Simulation summary

Calculations on a Cl atom (bonded to 3 Pt of the surface; one of 2 alike) of the adsorbed product of the step TiCl3* → TiCl2* + Cl* (earlier: TiCl4 dissociates at its bond to Cl) on clean (111) surface of platinum (surface coverage 0.94 nm⁻²) with r2SCAN ΔSCF on r2SCAN+rVV10 geometries (remark: not checked against measurements; the program warned about the relaxation's electronic state; the product may have lower forms) yield a BE(Cl 2p3/2) + Φ(adsorbate-free surface) − BE(Cl 2p3/2, Cl bonded to Ti in TiCl4 gas) of -1.93 eV, a Cl 2p3/2 BE shift, initial-state part (adsorbate-free surface WF added, reference: Cl bonded to Ti in gas-phase TiCl4) of 1.29 eV and an electronic relaxation part of the work-function-corrected chlorine 2p3/2 XPS shift vs. Cl attached to Ti in TiCl4 vapour (Φ of the adsorbate-free surface added) of -3.22 eV.
Calculations on interstitial Ti in zinc-blende GaAs in F-43m (charge +1, spin 3/2, about Td symmetry, nucleus: As with 4 Ga at 2.45 to 2.46 Å, 6.34 Å from the atom with the most spin, mean of 24 alike) with r2SCAN on HSE06 geometries (remark: the isotropic part lacks core polarization; in a test radical the isotropic part was over 25% off the all-electron value) yield a ⁷⁵As isotropic hfcc of 3.27 MHz and a ⁷⁵As anisotropic hyperfine constant b (A∥ = a + 2b) of 0.27 MHz.
Calculations on the Ta(OH)3I2 + H2O → Ta(OH)4I + HI protolysis transition state in the gas phase (step 2 of the 2-step singlet mechanism) with ωB97X-D3(BJ) yield a H–I distance (bond formed in the reaction) of 1.78 Å and a Mayer bond index of the H-I bond that the reaction creates of 0.73.
With HSE06-D3(BJ)//r2SCAN+rVV10, we obtain for the reaction CH3Cl(g) → CH3* + Cl* (dissociative adsorption) at two neighbouring atoms of a step's edge (bare Si and bare Si) on otherwise hydrogen-terminated 4H-SiC(000-1) surface with steps one bilayer high (A = 2.62 nm² per surface cell) (remark: not checked against measurements; a structure isn't fully relaxed; its electronic state is in doubt) a product energy referenced to the separated reactants of -4.87 eV.
Calculations on Ta on W's site in WN in Pm-3m with r2SCAN (remark: not checked against measurements) yield a Ta impurity formation energy, referenced to bulk Ta and bulk W of -1.09 eV.
Calculations on O-vacancy defect near the interface between HfO2 and GaAs(110) (in amorphous HfO2, 5.4 Å from interface 1, where the upper (110) face of GaAs meets HfO2, with 3 bonds to Hf) with r2SCAN (remark: one site in one model; not converged with the cell's size; a lower structure may be missing; the same calculation in HSE06 missed its lab check) yield an effective correlation energy U (negative for negative-U behavior), charge state +1 of -0.02 eV.
With rev-vdW-DF2, we obtain for a single Ag adatom on the uncovered anatase TiO2(101) surface (remark: the same calculation in r2SCAN+rVV10 missed its lab check on barriers) a ΔE_hop, easy direction of 0.618 eV.
With rev-vdW-DF2, we obtain for H2 adsorbed on Ru(0001) precovered with 1.9 cod per nm² (1.59 nm² cell, cod: 1,5-cyclooctadiene) (remark: this method missed its lab check on clean surfaces; an adsorbed state may be short-lived; only a state on top of the layer, and a chemisorbed one may have been missed) an adsorption energy (negative values indicate binding) of -0.04 eV.
With r2SCAN on HSE06 geometries, we obtain for Ni at a substitutional site (Ni_C) in C in Fd-3m (charge +1, spin 1/2, about C2v symmetry, nucleus: C with 4 C at 1.52 to 1.55 Å, 3.91 Å from the atom with the most spin, mean of 2 alike) a Voronoi spin population of the atom of 0.030 electrons.
Calculations on an O atom (bonded to 2 Ga; 2.94 Å from the defect) at an O vacancy (charge 0; the missing O was bonded to 1 In and 2 Ga; nearest metals Ga at 1.3 Å, Ga at 1.4 Å, In at 2.6 Å, Ga at 3.3 Å and In at 3.7 Å) in In-Ga-O in the amorphous phase (In:Ga at. ratio 1:5) with HSE06 on r2SCAN geometries (remark: such values missed their lab check; a learned potential made the glass) yield a C_Q(¹⁷O) of -7.30 MHz.
With r2SCAN on HSE06 geometries, we obtain for a Sn atom occupying a Hf lattice site complexed with a S atom occupying an O lattice site (Sn_Hf–S_O) in m-HfO2 (charge -1, spin 1/2, on the O site with 3 Hf at a mean 2.08 Å, about C1 symmetry, nucleus: O with 2 Hf at 2.01 to 2.09 Å and 1 Sn at 2.04 Å, 2.04 Å from the atom with the most spin) (remark: this charge is never the stable one) a C_Q(¹⁷O) of -1.93 MHz and a Voronoi spin population of the atom of 0.039 electrons.
Calculations on W on Ga's site with added H near the interface of amorphous SiO2 on amorphous InGaZnO4 (0.3 Å into the amorphous InGaZnO4 from interface 1) with TASK (remark: one site in one model; shallow levels aren't counted; the passivant doesn't stay bonded at the defect; its depth differs with its charge) yield a q(E_F = E_VBM), a-InGaZnO4 of 4 e and an equilibrium defect charge in the n-type limit, E_F = E_C of amorphous InGaZnO4 of 2 e.
With rev-vdW-DF2, we obtain for Ir(cod)Cp adsorbed on Ir(211) precovered with 7.7 CO per nm² (1.82 nm² cell, cod: 1,5-cyclooctadiene) (remark: this method missed its lab check on clean surfaces; it binds differently on the clean surface) a change in E_ads with respect to the pristine surface (positive = less strongly bound) of 2.31 eV.
Calculations on an N atom (bonded to 1 Al at 1.90 Å and 3 Ga at 1.95 to 1.96 Å; 3.2 Å from the defect's centre; 1.0 Å into the Al0.25Ga0.75N from the interface at the Ga face (0001) of GaN) at an N vacancy (charge 0; spin moment 1 μB; 1.0 Å into the Al0.25Ga0.75N from the interface at the Ga face (0001) of GaN) in a stack of fully strained Al0.25Ga0.75N epilayer on GaN(0001) with HSE06 ΔSCF (remark: atoms' shifts narrowly missed their lab check; one small model of the interface; the alloy is an ordered stand-in; the mean of any spin-split line) yield a change in the same atom's N 1s binding energy on introducing the defect of -0.16 eV.
Calculations on an O atom (bonded to 1 Ga and 3 Zn; 3.75 Å from the defect) at an O vacancy holding one H (charge -1; as H on metal; the missing O was bonded to 1 Ga and 3 Zn; nearest metals Zn at 1.8 Å, Zn at 1.9 Å, Ga at 2.3 Å, Zn at 2.4 Å and Zn at 3.3 Å) in Ga-Zn-O in the amorphous phase (Ga:Zn at. ratio 1:2) with LAK on r2SCAN geometries (remark: such values missed their lab check; a learned potential made the glass; metals trap two of the electrons, and in HSE06 such forms are almost never as stable as charge +1; includes a lasting rearrangement of the glass) yield a C_Q(¹⁷O) of 2.59 MHz.
Calculations on an O atom (bonded to 2 In and 2 Ga at 1.84 to 2.31 Å) in In-Ga-O in the amorphous phase (In:Ga at. ratio 3:1) (quenched structure 6, no defects) with LAK on r2SCAN geometries (remark: such values missed their lab check; a learned potential made the glass) yield a C_Q(¹⁷O) of -2.03 MHz.